{"formula": "CaPb2Br6", "case": "neutral vacancy on the Pb sublattice in a sheet, 27-atom supercell", "xc": "PBEsol", "electron affinity (EA) [eV]": 6.49}
{"formula": "tetragonal Au2AgZn(110) slab", "sg": "P4/mmm, #123", "case": "6.3 Å thick film", "xc": "r2SCAN", "mean distance to the closest neighbouring atom [Å]": 2.698, "distance between the top and bottom atomic planes of the slab [Å]": 4.535, "minimum distance between any two atoms [Å]": 2.608}
{"formula": "Cu4MnTe4", "sg": "I-42m", "case": "(001) surface, 5.9 Å film", "xc": "BEEF-vdW", "remark": "doubtful: it includes the strain energy of another functional's geometry", "specific surface energy [J/m²]": 0.40}
{"formula": "ZnSe", "sg": "R3m", "case": "(11-20) surface, 8.0 Å film", "xc": "HSE06", "specific surface energy [J/m²]": 0.32, "observed": "ZnSe (F-43m): surface energy 0.6 J/m² ((110) face, fracture energy, fracture experiments)"}
{"formula": "tetragonal Ba2PdAg3Sb4", "sg": "P-4m2, #115", "case": "neutral H interstitial defect, 30-atom supercell, referenced to the pure elements", "xc": "PET-OMAD-S (machine-learned potential)", "E_f [eV]": 0.01}
{"formula": "orthorhombic KNa2P(100) slab", "sg": "Pmmn, #59", "case": "19.6 Å thick film", "xc": "TASK", "computed band gap [eV]": 1.74}
{"formula": "cubic YbNi4Cd", "sg": "F-43m, #216", "case": "Fe-for-Ni substitution, 1-in-16 replacement", "xc": "HSE06", "remark": "doubtful", "DOS near EF (about ±0.4 eV) [states/eV per atom]": 0.389, "net spin magnetization integrated over the cell [μB]": 9.077}
{"formula": "TeO3", "sg": "R-3c", "case": "Y substituting for Te, 1 in 8", "xc": "PBEsol", "substitution energy E_sub [eV]": -1.11}
{"formula": "tetragonal Ti4AgZn", "sg": "P4/mmm, #123", "xc": "HSE06", "DOS near EF (about ±0.4 eV) [states/eV per atom]": 0.460}
{"formula": "hexagonal Mg3La(0001) slab", "sg": "P6_3/mmc, #194", "case": "7.9 Å thick film", "xc": "sX-LDA", "remark": "doubtful", "DOS near EF (about ±0.2 eV) [states/eV per atom]": 0.828}
{"formula": "cubic Nb12SeS3", "sg": "Fm-3, #202", "xc": "PBEsol", "cell volume per atom [Å3/atom]": 15.8}
{"formula": "Re3Cl8F", "sg": "P1", "case": "close pair", "xc": "HSE06", "computed widest gap in the density of states around EF [eV]": 1.459, "computed energy of the lowest unoccupied state relative to the highest occupied state [eV]": 1.459}